Computed values

Compound	System	Theory	Remark	Result
a Si dangling bond (backed by two Si and one Ge) with added Cl near the interface of HfO2/SiO2 on Si0.5Ge0.5(001) strained to Si	0.6 Å into the Si0.5Ge0.5 from interface 1, the upper (001) face of Si0.5Ge0.5 against SiO2	r2SCAN meta-GGA	one site in one model; the site was built around H, so may be tight; a lower structure may be missing; not checked against measurements	passivation energy referenced to molecular Cl₂ (negative = exothermic, EF at mid-gap of Si₀.₅Ge₀.₅) -2.74 eV; HCl-based passivation reaction energy with 1/2 H₂ by-product (negative if exothermic), Fermi energy at mid-gap of Si₀.₅Ge₀.₅ -1.77 eV
amorphous In2O3	In atom (neighbours O at 2.05, 2.06, 2.19 and 2.48 Å; H at 1.82 Å; nearest metal In at 3.14 Å; 1.82 Å from the defect) at an O vacancy holding two H (charge +2; as one H on metal and a hydroxyl; the missing O was bonded to 4 In; nearest metals In at 2.0 Å, In at 2.3 Å, In at 2.4 Å, In at 2.9 Å and In at 4.0 Å)	LAK ΔSCF on r2SCAN geometries	not checked against measurements; a learned potential made the glass; without the cell's charged background, about 0.2 eV higher per unit of positive charge	In 3d XPS binding energy shift vs. the mean over In atoms in the defect-free film 0.67 eV
Si₂Cl₆* → 2 SiCl₃* reaction on the mixed cobalt/silicon-terminated CoSi(100) carrying 2.6 CH₂CHCH₂ nm⁻²	periodic surface cell of 1.17 square nanometres	harmonic transition-state theory on RPBE//rev-vdW-DF2	may be too fast, as any rise to the separated fragments isn't counted	log10(sr) at 300 °C, with sr the reactive sticking coefficient without blocking by the layer -28.0
the gas-phase ligand exchange WBr5 + SiH3N(CH3)2 → W(N(CH3)2)Br4 + SiH3Br	-	PBE0-D3(BJ)//ωB97X-D3(BJ)	not checked against measurements; strong spin-orbit coupling is left out	molar reaction enthalpy ΔrH at T = 298 K -69.3 kJ/mol
m-hafnium oxide	(Al_{Hf}–W_{Hf}) defect complex, charge -2, spin 3/2, about C1 symmetry, nucleus: O with 3 Hf at 2.07 to 2.12 Å, 2.8 Å from the atom with the most spin	HSE06 hybrid DFT	-	p-projected spin magnetization within the atom's PAW sphere 0.021 electrons
hexagonal lanthanum oxide	(Si_{La}–Sr_{La}) defect complex, charge +1, spin 1/2, about C1 symmetry, nucleus: O with 1 Si at 1.65 Å and 2 La at 2.62 to 2.73 Å, 2.8 Å from the atom with the most spin	HSE06 hybrid DFT	a lower, rearranged state exists	p-projected spin magnetization within the atom's PAW sphere 0.049 electrons
a-Si₃N₄ with 4.3 NH₂ sites and 4.3 NH sites per nm² of surface	C atom (in a molecule with no bond to the surface; bonded to 3 H and C) of intact adsorbed acetic acid, θ = 0.86 nm⁻²	r2SCAN ΔSCF on r2SCAN+rVV10 geometries	its lab check passed, but had no case like this; one small patch, and a learned potential made the glass; the surface is metastable, as it has a lower form	C 1s binding energy (referenced to the vacuum level of the adsorbate-free surface, calibrated to one measured line) 289.44 eV
O vacancy near the interface of orthorhombic HfO₂(100) on amorphous Al₂O₃	3-coordinated site (all Al) in amorphous Al₂O₃, 4.2 Å away from interface 1	HSE06 hybrid DFT	one site in one model	M_tot (spin) for charge state 0 0.00 μ_B; smallest Al-Al interatomic distance across the vacant site (charge state 0) 2.69 Å
gas-phase protolysis Hf(N(CH3)2)3Cp + HI → Hf(N(CH3)2)3I + CpH	-	ωB97M-V//ωB97X-D3(BJ)	-	Eckart-barrier tunneling enhancement factor at the highest saddle point at 100 °C 1; Eckart-barrier tunneling enhancement factor at the highest saddle point at 200 °C 1; Eckart-barrier tunneling enhancement factor at the highest saddle point at 300 °C 1; Eckart-barrier tunneling enhancement factor at the highest saddle point at 400 °C 1
bare monoclinic ZrO2(-111)	band of the Mo-O stretch of O bonded to Mo and Zr (the lower in wavenumber of 2 such; one mode per cell) at the reacting site after the step MoO2Cl2 → MoO2Cl* + Cl*, 1.3 nm² cell	rev-vdW-DF2	such values missed their lab check in r2SCAN+rVV10; the product may have lower forms	harmonic vibrational frequency 820 cm-1
the gas-phase protolysis Cu(iPr-amd) + H2O2 → Cu(OOH) + HiPr-amd	HiPr-amd: N,N'-diisopropylacetamidine, iPr-amd: N,N'-diisopropylacetamidinate	collision-limit rate theory on ωB97M-V//ωB97X-D3(BJ)	this method missed its lab check on rates; no saddle was found, and the real rate may be far lower; the pair may be trapped as a complex	log10 of an upper limit on the reaction probability per collision at 100 °C in the high-pressure limit -4.9; log10 of an upper limit on the reaction probability per collision at 200 °C in the high-pressure limit -3.5; log10 of an upper limit on the reaction probability per collision at 300 °C in the high-pressure limit -2.6; log10 of an upper limit on the reaction probability per collision at 400 °C in the high-pressure limit -2.0
a-Al₂O₃/a-SiO₂ stack	O atom (bonded to 3 Al at 1.75 to 1.88 Å; 4.2 Å from the defect's centre; 5.3 Å into the amorphous Al2O3 from the other interface) at interstitial H (charge +1; 5.1 Å into the amorphous Al2O3 from the interface) in a stack	HSE06 ΔSCF	atoms' shifts narrowly missed their lab check; one small model of the interface; includes a wider rearrangement of the stack	O 1s core-level shift relative to the same atom in the defect-free structure 0.41 eV